Ag₄TeS₇ [P1] (+3.6% biaxial strain in (001), no Poisson relaxation) was studied in AM05, where its theoretical VBM–CBM gap equals 1.4 eV.
Within HSE, Cs₂VI₃F [Immm] is found to have a theoretical VBM–CBM gap of 2.9 eV.
Within GGA-PBEsol, Sr2TaNbO7 [Cm] (-4.5% biaxial strain in the (001) plane, other dimensions held) is found to have a theoretical VBM–CBM gap of 4.2 eV.
InAl₃Sb₄ [Pmm2] was studied in HSE, where its theoretical VBM–CBM gap equals 1.5 eV.
Within r²SCAN+SOC, Ga₂PSb [Cm] (in the unit cell of Ga₂AsSb) is found to have a theoretical VBM–CBM gap of 0.3 eV.
Within GGA-PBEsol, GaAl₃As₄ [P4̄m2] is found to have a theoretical VBM–CBM gap of 1.3 eV. As measured, Ga0.25Al0.75As (alloy, F-43m) has a band gap of 2.0 eV (300 K, indirect, Schottky barrier photoresponse).
Y₆WO₁₂ [R3̄] ((112̄0) in-plane biaxial strain of +3%) was studied in r²SCAN, where its theoretical VBM–CBM gap equals 3.6 eV.
chalcopyrite silver gallium telluride (under uniaxial strain of -2.25% in the [110] direction, other dimensions fixed) was studied in GW (G0W0@HSE06), where its theoretical VBM–CBM gap equals 1.5 eV. Experimentally, unstrained AgGaTe2 (chalcopyrite, I-42d) has a band gap of 1.32 eV (298 K, direct).